Computed values

With HSE06 ΔSCF on r2SCAN+rVV10 geometries, we obtain for an O atom (in a molecule with no bond to the surface; bonded to C; one of 2 alike) of intact adsorbed CoCp(CO)2 on α-cristobalite SiO2(101) surface with 4.9 single silanol groups per nm² (surface coverage 0.61 nm⁻²) (remark: its lab check passed, but had no case like this) an O 1s binding energy (referenced to the vacuum level of the adsorbate-free surface, calibrated to one measured line) of 539.50 eV and an O 1s core-level shift with respect to the substrate line of 1.55 eV. With rev-vdW-DF2//r2SCAN+rVV10, we obtain for single-layer MoS2 after substitution of 2 O for each of 0.7 S atoms per nm² (1.40 nm² supercell) a change in vacuum level on surface modification, aligned to the potential in the slab interior of 0.34 eV. With PBEsol on HSE06 geometries, we obtain for the model's 2 O atoms bonded to one Al and one C in the amorphous Al2O3 in a stack of Al2O3 on a 4H-SiC(0001) substrate (remark: atoms' shifts narrowly missed their lab check; one small model of the interface) a mean initial-state O 1s binding energy shift relative to the average in the amorphous Al2O3 interior of 0.24 eV, a minimum initial-state O 1s core-level shift relative to the mean line inside the amorphous Al2O3 of 0.07 eV and a highest initial-state O 1s CLS from the average line in the interior of the amorphous Al2O3 of 0.40 eV. With a mean-field microkinetic model on optB88-vdW//rev-vdW-DF2 (worse than guessing on published processes), we obtain for thermal ALD of WSi2 on Si-terminated tetragonal WSi2(112) using WCl5, SiCl4 and H2 in sequence (doses: 10 Pa for 2 s then 100 Pa for 10 s then 100 Pa for 10 s, with 5 s purges) (remark: this model missed its lab check; some by-products' volatility is assumed; saturation is unsure, as dense layers rebuild the surface; no growth of WSi2; that may be false, as this functional puts deposition too far uphill) a net number of Si atoms deposited per unit area per cycle at 100 °C of 0.00 atoms/nm², a net number of W atoms deposited per unit area per cycle at 100 °C of 0.00 atoms/nm², a net number of Si atoms deposited per unit area per cycle at 300 °C of -0.0081 atoms/nm² and a net number of W atoms deposited per unit area per cycle at 300 °C of 0.00 atoms/nm². With r2SCAN+rVV10, we obtain for a free-standing Hf0.5Zr0.5O2 slab (parent phase: polar orthorhombic Pca21, orientation: (001), cation layers: 6) (polar along c, Hf and Zr ordered in alternate layers, positive face carrying 1 extra NH2⁻ and negative face 1 extra H⁺ per 26 Å²) (remark: not checked against measurements) an interlayer spacing between cation layers 1 and 2 (numbered from the positively polarized surface) of 2.418 Å, an interlayer spacing between cation layers 2 and 3 (numbered from the positively polarized surface) of 2.511 Å, an interlayer spacing between cation layers 3 and 4 (numbered from the positively polarized surface) of 2.514 Å, an interlayer spacing between cation layers 4 and 5 (numbered from the positively polarized surface) of 2.540 Å and an interlayer spacing between cation layers 5 and 6 (numbered from the positively polarized surface) of 2.498 Å. Calculations on a surface Ru atom (bonded to 6 Al and 4 Ru, and to 2 Cl of the adsorbate; 0.1 Å above the adsorbate-free surface's top heavy atom) beside reacted PCl3 (split into P (on Al and Ru) and 3 × Cl (on Al and Ru)) on RuAl(110) (clean surface) (surface coverage 1.00 nm⁻²) with r2SCAN+rVV10 (remark: other products may be lower) yield a minimum bond distance r_min(Ru–Al) of 2.56 Å, a longest Ru-Al bond distance of 2.67 Å, a smallest bond length d(Ru–Ru) of 2.94 Å, a length of the longest ruthenium–ruthenium bond of 3.11 Å, a shortest Ru(surface)–Cl(adsorbate) bond length of 2.49 Å and a max. Ru-Cl bond length (substrate-adsorbate) of 2.77 Å. Calculations on one K atom on a free-standing trigonal-prismatic (1H) WS2 monolayer with two adjacent S top-bottom pairs missing (transition state for permeation through the layer) with r2SCAN+rVV10 yield an atom–sheet distance, measured from the sheet's mid-plane of 0.00 Å, a Bader charge of K of 0.68 e, a m_Hirshfeld(K) of 0.01 μ_B, a total spin magnetic moment of 1 μ_B, a closest K–W distance of 2.66 Å and a closest K–S distance of 3.08 Å. With one-shot HSE06 on r2SCAN+rVV10 orbitals and geometries, we obtain for a free-standing ZrO2 slab (parent phase: polar orthorhombic Pca21, orientation: (111), cation layers: 5) (slab at -1.5% equibiaxial strain, polar axis along [001], coverage of 1 OH⁻ (positive face) and 1 H⁺ (negative face) per 44 Å²) (remark: not checked against measurements; sensitive to the arrangement of H) an ionisation potential shift relative to the clean slab (measured from the bulk valence band maximum, averaged over the two faces) of -0.63 eV. With DD-PBE0, we obtain for N on O's site in amorphous In-Ga-Zn oxide (In:Ga:Zn = 1:1:4) (at an O site originally bonded to Zn at 1.99 Å, Zn at 2.03 Å, Zn at 2.04 Å, Zn at 2.09 Å) (remark: a learned potential made the glass; not checked against measurements, and a related check on crystals missed; one site in one model) a (+/-) transition level below the conduction band of 1.39 eV and a (+/-) transition level above the valence band of 1.90 eV. With r2SCAN + Boltzmann transport with a constant mean free path, we obtain for Cr5B3 (I4/mcm) (cell and coordinates from the r²SCAN meta-GGA) (remark: this method missed its lab check) an ordinary Hall coefficient for B ∥ a and ωcτ ≪ 1 at 295 K (RH < 0 for electrons) of -0.994 ×10⁻¹⁰ m³/C, a low-field ordinary Hall coefficient RH at 295 K for B ∥ c of -2.19 ×10⁻¹⁰ m³/C and a direction-averaged initial slope dρ_H/dB of the ordinary Hall resistivity at 295 K (negative if electron-like) of -1.39 ×10⁻¹⁰ m³/C. With r2SCAN on r2SCAN+rVV10 geometries, we obtain for an F atom (bonded to Ga of the surface; F-surface Ga 1.74 Å) of reacted XeF2 (split into Xe (on Zn) and 2 × F (on Ga)) on clean amorphous InGaZnO4 (surface coverage 0.86 nm⁻²) (remark: one small patch, and a learned potential made the glass; other products may be lower) a Bader atomic charge q(F) in the electronic ground state of -0.71 e, a final-state partial charge on F from Bader analysis, including the charge of the core hole of 0.04 e and a core-hole-induced increase in the adsorbate's Bader electron count (overestimates CT) of 0.22. With r2SCAN+rVV10, we obtain for one Al atom on free-standing monolayer 1H-WS2 with two S vacancies, one in each face and as close as they can be (remark: this method missed its lab check) an E_bind at the most favourable binding site, free-atom reference, positive when bound of 2.23 eV, a transition-state energy for penetration relative to the free atom of 0.87 eV, an E_f at the lowest-energy site (μ_Al = bulk Al) of 1.50 eV, a ΔETS for passing through the sheet (ref. bulk Al) of 4.61 eV, a most favorable site energy, adatom on the perfect sheet as reference of -1.15 eV and a saddle-point energy for permeation through the sheet, relative to an adatom on the pristine sheet of 1.96 eV. Calculations on the reaction N-[C6H12BO2]* + MoCl5 → N-MoCl4* + [C6H12BO2]Cl at a full inhibitor layer of pinacolborane (bound by HBpin + H* → BC6H12O2* + H2; 1.7 per nm²), less one molecule per cell, on amorphous Si3N4 film surface with NH2 and NH site densities of 4.3 and 4.3 nm⁻², respectively (surface cell area 1.16 nm²) with r2SCAN+rVV10 (remark: not checked against measurements; its edge-sharing tetrahedra may be unusually reactive; one patch of a glass that a learned potential made; the slab has a lower form) yield a transition-state energy relative to the separated reactants of 1.67 eV, an activation barrier relative to the adsorbed state of 3.30 eV, a reaction energy to the adsorbed products, relative to the separated reactants of -1.13 eV and a reaction energy from the separated reactants to the separated products of -0.72 eV. With a collision-limit estimate on PBE0-D3(BJ), we obtain for the gas-phase reaction PdI2 → PdI + I (remark: not checked against measurements) a common logarithm of an upper bound on the high-pressure-limit rate constant in s⁻¹ at 200 °C of -2.8, a common logarithm of an upper bound on the high-pressure-limit rate constant in s⁻¹ at 300 °C of 0.5 and a common logarithm of an upper bound on the high-pressure-limit rate constant in s⁻¹ at 400 °C of 2.7. With harmonic transition-state theory on r2SCAN+rVV10//rev-vdW-DF2, we obtain for the reaction HCl* + O* → OH* + Cl* on Co(0001) (remark: the same calculation in rev-vdW-DF2 missed its lab check on barriers; the path may rise further; only an estimate, as no saddle converged) a log10 of the forward rate coefficient in s⁻¹ per surface site at 200 °C, for unit coverages of the reactants of 11.1, a log10 of the forward rate coefficient in s⁻¹ per surface site at 300 °C, for unit coverages of the reactants of 11.2, a log10 of the forward rate coefficient in s⁻¹ per surface site at 400 °C, for unit coverages of the reactants of 11.3 and a base-10 logarithm of the per-site reverse rate constant in s⁻¹ at 300 °C and unit coverages of -3.7. With r2SCAN+rVV10, we obtain for InCl3 adsorbed on bare Ge(100), with buckled dimers (p(2×2)) (coverage 0.78 per nm², intact) (remark: partly dissociated, with a bond stretched by over 18%; at best metastable, as a reacted form is lower in r2SCAN+rVV10) a shortest In-Ge bond length between adsorbate and surface of 2.59 Å, a shortest Cl-Ge bond length between adsorbate and surface of 2.34 Å and a largest In-Cl bond length change, adsorbed minus free molecule of 0.439 Å. Calculations on an N dangling bond (backed by two Si) near the interface of Si3N4 on the polar faces of Al0.25Ga0.75N (5.5 Å into the amorphous Si3N4 from interface 1, the metal face, (0001), of Al0.25Ga0.75N against Si3N4, total charge 0, reaction: N• + H2 → N-H + H) with LC-ωPBE (remark: one path at one site in one model; an end point may not be fully relaxed; more than one step, with one saddle converged; not checked against measurements) yield an ETS relative to neutral DB + H2(g) of 1.21 eV. Calculations on LuNiSi2 (Cmcm) (r2SCAN structure, axes a < c < b) with GGA-PBEsol yield a Fermi velocity averaged over the Fermi surface of 6.59 ×10⁵ m/s. Calculations on the gas-phase oxidative addition Mo(CH2CHCH2)Cp(CO) + NH3 → MoH(CH2CHCH2)(NH2)Cp(CO) with r2SCAN-D4//ωB97X-D3(BJ) (remark: the same calculation in ωB97M-V missed its lab check on activation energies) yield an enthalpy of activation at 298 K (singlet pathway, from separated reactants) of 8.9 kJ mol⁻¹. With HSE06 ΔSCF on r2SCAN geometries, we obtain for a sulfur substitutional on silicon in 4H-SiC (4H polytype, charge +2, on the Si site with 4 C at 1.88 to 1.89 Å, atom: Si with 4 C at 1.86 to 1.95 Å, 3.1 Å from the defect) (remark: such values missed their lab check; the frozen core may make Si's shifts 10 to 20% too large) a Si 2p XPS chemical shift vs. the equivalent site in the defect-free crystal of 0.97 eV and a Si 2p BE shift referenced to the mean over Si sites in the pristine host of 0.95 eV. Calculations on the band of the rock of CH3 bonded to N (mixed with the rock of CH3 bonded to C; the lower in wavenumber of 2 such; 7 modes per cell) at the reacting site after the step Hf(NEtMe)4 → Hf(NEtMe)3* + NEtMe* on clean silicon (100) surface with p(2×2) dimer buckling (1.2 nm² surface cell) with GGA-PBEsol (remark: the product may have lower forms) yield an intensity-weighted band center in the harmonic approximation of 1089 cm^-1. With HSE06+rVV10 on r2SCAN+rVV10 geometries, we obtain for a single W adatom on free-standing pristine monolayer 1H-MoS2 under 4% biaxial tensile strain (remark: not checked against measurements) a trans-sheet penetration energy barrier measured from the as-landed position of 2.03 eV. Calculations on the reaction cyclo[CH(O)CH2CH2CHCHCH]* → chd* + O* on Rh(111) (chd: 1,3-cyclohexadiene) with optB88-vdW//rev-vdW-DF2 (remark: the same calculation in rev-vdW-DF2 missed its lab check) yield an Ea from the adsorbed reactant of 0.67 eV. With r2SCAN ΔSCF on r2SCAN+rVV10 geometries, we obtain for a surface Si atom (bonded to 3 Co and 3 Si, and to Cl of the adsorbate; level with the adsorbate-free surface's top heavy atom; one of 2 alike) beside intact adsorbed AlCl3 on pristine CoSi2(111) terminated by a complete Si–Co–Si triple layer (surface coverage 0.91 nm⁻²) (remark: its lab check passed, but had no case like this) a Si 2p3/2 core-level binding energy (CLBE, Fermi-level reference, aligned to one measured peak) of 99.56 eV, a Si 2p3/2 core-level shift with respect to the substrate line of 0.17 eV, a Si 2p3/2 BE shift from the substrate line (initial-state part only) of 0.27 eV and a relaxation contribution to the Si 2p3/2 chemical shift with respect to the substrate peak of -0.10 eV. Calculations on a strontium substitutional on aluminum in AlN (charge -1, atom: Al with 4 N at 1.82 to 1.92 Å, 3.2 Å from the defect) with PBEsol ΔSCF on r2SCAN geometries (remark: such values missed their lab check, which had only other elements) yield an Al 2p core-electron binding energy shift (ΔCEBE) relative to the pristine lattice of -0.66 eV. Calculations on gaseous Y(EtCp)2 (name: bis(ethylcyclopentadienyl)yttrium) with ωB97M-V//ωB97X-D3(BJ) (remark: not checked against measurements; spin-contaminated) yield a vertical first electron affinity of 0.14 eV, an EA_adiab of 0.28 eV and a vertical photodetachment energy of the anion of 0.26 eV. With r2SCAN + transition-state theory with r2SCAN vibrations, we obtain for Al2La (Fd-3m) (stoichiometric crystal) (remark: this method missed its lab check on diffusion in compounds; a lower path may exist) a -d ln D/d(1/kBT) at 300 °C, D being the net-transport (not tracer) diffusivity of Al of 2.31 eV, a log₁₀(D / cm² s⁻¹) for net Al transport at 100 °C (non-tracer) of -32.9, a log₁₀(D / cm² s⁻¹) for net Al transport at 300 °C (non-tracer) of -22.1, a log₁₀(D / cm² s⁻¹) for net Al transport at 400 °C (non-tracer) of -19.1, an Arrhenius prefactor of the net-transport (non-tracer) diffusivity of Al of 0.02 cm²/s and an activation volume describing the pressure dependence of the net-transport, non-tracer diffusivity of Al of 0.96 atomic volumes. With r2SCAN+rVV10 on rescaled PBEsol geometries, we obtain for a step kink (step edge ∥ [011]) on the (100) surface of Ir (Fm-3m) (modeled as a stepped and kinked (11 -2 1) surface, not reconstructed, inter-kink distance = 8.1 Å, terrace width = 9.9 Å) (remark: this method missed its lab check) an energy cost of forming a single kink of 273 meV, an inverse linear density of thermal kinks estimated at 25 °C with no kink–kink interaction of 5600 nm, an inverse linear density of thermal kinks estimated at 200 °C with no kink–kink interaction of 110 nm and an inverse linear density of thermal kinks estimated at 400 °C with no kink–kink interaction of 15 nm. With r2SCAN on r2SCAN+rVV10 geometries, we obtain for a Ta atom (bonded to 5 O) of gaseous pentaethoxotantalum (Ta(OEt)5) (molecule in isolation) a Bader atomic charge q(Ta) in the electronic ground state of 2.86 e and a final-state partial charge on Ta from Bader analysis, including the charge of the core hole of 2.72 e. With HSE06, we obtain for near-interface V_O, SiO2 on Si-strained Si0.75Ge0.25(110) (within a-SiO2, 4.7 Å beyond interface 2, first shell of 2 Si) (remark: one site in one model; one charge is only metastable; this method missed its lab check) an ε(+1/0) − E_VBM, a-SiO2 of 1.03 eV and an E_CBM(a-SiO2) − ε(+1/0) of 6.44 eV. Calculations on an O atom (bonded to 1 Ga and 3 Zn; to 1 Ga and 2 Zn without the defect; 2.70 Å from the defect) at an O vacancy holding one H (charge +1; as H on metal; the missing O was bonded to 1 In, 1 Ga and 1 Zn; nearest metals Zn at 1.7 Å, Ga at 2.0 Å, In at 2.6 Å, Ga at 3.1 Å and Ga at 3.2 Å) in a-In–Ga–Zn–O with cation ratio In:Ga:Zn = 1:3:2 with r²SCAN (remark: such values missed their lab check; a learned potential made the glass; the sign means little, as η is near 1) yield an oxygen-17 quadrupolar coupling C_Q of 3.49 MHz and a quadrupolar asymmetry of 0.93. Calculations on free-standing monolayer 1T-PtSe2 with one Pt vacancy and one adsorbed In atom with HSE06+rVV10 on r2SCAN+rVV10 geometries (remark: the same calculation in r2SCAN+rVV10 missed its lab check; a much deeper state that heals the lattice may be missing; a lower state that displaces an atom of the sheet isn't counted) yield an E_bind at the most favourable binding site, free-atom reference, positive when bound of 2.99 eV and a most favorable site energy, adatom on the perfect sheet as reference of -1.28 eV.